Simulation summary

vdW-DF3-opt2 predicts that substitutional Pb on the Al site in AlAs5Ga5Sb (space group Pm) (1 in 4) (remark: doubtful: it includes the strain energy of another functional's geometry) has an energy of substitution of 1.8 eV.

r²SCAN gives a neutral vacancy on the Hf sublattice in Hf6N8Sc (space group Fm-3m) (30-atom cell) a DOS near EF (about ±0.4 eV) of 0.088 states/eV per atom.

HSE06 predicts that CdSeTe2Zn2 (space group I-4m2) has a volume of 29 Å³ per atom.

PET-OMAD-S (machine-learned potential) gives a neutral vacancy on the Si sublattice (site 3 of 7) in Ge2Si7Sn3 (space group Cm) (36-atom cell, from the pure elements) an E_form of 0.1 eV.

PBEsol predicts that substitutional Fe on the Ni site in Cu5Ni4 (space group I4/mmm) (1 in 12) has a DOS near EF (about ±0.4 eV) of 0.950 states/eV per atom, an electron spin polarization in an energy window around EF of -23.91 %, a M_tot per cell of 5.191 μ_B and a largest local spin magnetic moment μ_spin of 2.834 μ_B.

LDA gives the (1 0 1) face of CdO (space group I4/m) (10.4 Å film) an ionization potential of 6.0 eV.

r²SCAN predicts that substitutional Pt on the Cu site in Cu3Nb4 (space group Cmmm) (1 in 12) has a lattice parameter a of 4.968 Å, a lattice constant b of 8.593 Å, a lattice parameter c of 5.028 Å, an average bond length at the dopant site (4 nearest neighbors) of 2.530 Å and a ΔV/V (per-atom volumes) of 0.886 %.

PBEsol+SOC predicts that the (1 1 0) face of B2 SbU (15.6 Å film) has a magnetic moment per atom of 1.3 μ_B/atom.

r²SCAN predicts that As2Ba2Pt (space group C2/m) has a lattice parameter a of 12.17 Å, a lattice constant b of 4.301 Å and a lattice parameter c of 11.70 Å.

BEEF-vdW predicts that a neutral Sn vacancy in TiNbZnSn (space group Pmmm) (32-atom cell, from the pure elements) (remark: doubtful: it includes the strain energy of another functional's geometry) has an E_form of 2.4 eV.

MACE-MPA-0 (machine-learned potential) predicts that Ga2In2STe3 (space group Fmm2) has a volume of 30 Å³ per atom.

PBEsol gives As2Be2LiNa (space group P-3m1) a lowest q = 0 optical phonon frequency ν_opt (minus sign if imaginary) of 74.32 cm⁻¹.